Ru$_{3}$ZnZr$_{8}$ in P4/mmm was studied in r2SCAN meta-GGA, where its crystal density equals 7.83 g/cm³, its ΔE vs. competing phases equals 28 meV/atom, its cohesive energy equals 5.88 eV atom⁻¹ and its DOS(E$_{F}$) equals 0.78 per eV per atom. Within r2SCAN meta-GGA, Ni2In-type dicobalt germanide is found to have a crystal density of 9.16 g/cm³, a cohesive energy of 4.38 eV atom⁻¹ and a DOS(E$_{F}$) of 0.621 per eV per atom. Experiment gives it a density of 8.91 g/cm³ (hexagonal, theoretical). defect chalcopyrite zinc gallium telluride was studied in r2SCAN+rVV10, where its crystal density equals 5.64 g/cm³, its ΔE vs. competing phases equals -17 meV/atom and its cohesive energy equals 2.98 eV atom⁻¹. Experiment gives it a density of 5.67 g/cm³ (defect chalcopyrite, structure type marked uncertain). Within r2SCAN+U, O$_{4}$SnV in P$\bar{1}$ is found to have a crystal density of 5.98 g/cm³ and a ΔE vs. competing phases of 43 meV/atom. Within r2SCAN meta-GGA, Mn$_{2}$S$_{4}$Zn in Fd$\bar{3}$m is found to have a crystal density of 3.90 g/cm³, a ΔE vs. competing phases of 39 meV/atom, a cohesive energy of 3.72 eV atom⁻¹ and a DOS(E$_{F}$) of 0.43 per eV per atom. CoSn$_{3}$ in I4$_{1}$/acd was studied in r2SCAN meta-GGA, where its crystal density equals 8.19 g/cm³, its ΔE vs. competing phases equals 91 meV/atom, its cohesive energy equals 3.54 eV atom⁻¹ and its DOS(E$_{F}$) equals 0.31 per eV per atom. Heusler Co$_{2}$SnTi in Fm$\bar{3}$m was studied in r2SCAN meta-GGA, where its crystal density equals 8.50 g/cm³, its ΔE vs. competing phases equals -68 meV/atom, its cohesive energy equals 4.72 eV atom⁻¹ and its DOS(E$_{F}$) equals 0.21 per eV per atom. In the lab, it shows a density of 8.49 g/cm³ (AlCu2Mn type, X-ray density). Within r2SCAN meta-GGA, Fe2AlGe in Fm-3m is found to have a crystal density of 7.49 g/cm³, a ΔE vs. competing phases of 198 meV/atom, a cohesive energy of 4.17 eV atom⁻¹ and a DOS(E$_{F}$) of 0.57 per eV per atom. Within r2SCAN+rVV10, CoC5H5O4NS·3H2O in P21 is found to have a crystal density of 2.06 g/cm³, a ΔE vs. competing phases of 138 meV/atom and a cohesive energy of 4.46 eV atom⁻¹. Within r2SCAN meta-GGA, AlCu$_{2}$Mn Heusler alloy is found to have a crystal density of 6.74 g/cm³, a ΔE vs. competing phases of -5 meV/atom, a cohesive energy of 3.88 eV atom⁻¹ and a DOS(E$_{F}$) of 0.30 per eV per atom. When it is measured, the density is 6.55 g/cm³ (bcc, 298 K). η-carbide-type Cu$_{2}$OTi$_{4}$ (non-spin-polarized) was studied in r2SCAN meta-GGA, where its crystal density equals 6.02 g/cm³, its cohesive energy equals 5.15 eV atom⁻¹ and its DOS(E$_{F}$) equals 0.991 per eV per atom. RhSn$_{3}$ in Cmce was studied in r2SCAN meta-GGA, where its crystal density equals 8.71 g/cm³, its ΔE vs. competing phases equals 37 meV/atom, its cohesive energy equals 4.07 eV atom⁻¹ and its DOS(E$_{F}$) equals 0.29 per eV per atom. Within r2SCAN meta-GGA, Sr7Hf(BO3)6 in R-3 (no spin) is found to have a crystal density of 4.48 g/cm³ and a cohesive energy of 6.48 eV atom⁻¹. Within r2SCAN+rVV10, HCl (hydrogen chloride) in Cmc2$_{1}$ is found to have a crystal density of 1.68 g/cm³, a ΔE vs. competing phases of -526 meV/atom and a cohesive energy of 2.46 eV atom⁻¹. In the lab, it shows a density of 1.507 g/cm³ (rhombic, 81 K). Li$_{2}$CrO$_{4}$ (lithium chromate) in R$\bar{3}$ was studied in r2SCAN+U, where its crystal density equals 2.47 g/cm³ and its ΔE vs. competing phases equals -95 meV/atom. In experiments on Li2CrO4 (R-3), the density is 2.426 g/cm³ (phenacite structure). Cr$_{6}$O$_{11}$ in P$\bar{1}$ was studied in r2SCAN+U, where its crystal density equals 4.94 g/cm³, its ΔE vs. competing phases equals 12 meV/atom and its DOS(E$_{F}$) equals 0.28 per eV per atom.